Calculated properties

r2SCAN-D4/SMD//B3LYP-D4 predicts that the breaking of the silicon–silicon bond in SiF3-Si(SiH3)(GeH3)2 (a molecular model of SiGe) by the HF2⁻ ion in water (microsolvated by 3 extra waters, 1 mol/L etchant, associative route) (remark: this method missed its lab check) has a Gibbs energy of the reactant complex relative to the separated reactants (25 °C) of 18.9 kJ/mol, a Gibbs energy of the first transition state relative to the separated reactants (Si-F forms, 25 °C) of 19.9 kJ/mol, a Gibbs energy of the first intermediate relative to the separated reactants (adduct, 25 °C) of -13.2 kJ/mol, a Gibbs energy of the second transition state relative to the separated reactants (Si-F forms and H transfer, 25 °C) of -0.1 kJ/mol, a Gibbs energy of the second intermediate relative to the separated reactants (adduct, 25 °C) of -19.2 kJ/mol and a Gibbs energy of the third intermediate relative to the separated reactants (with the bond broken and a new group on the center, 25 °C) of -15.2 kJ/mol.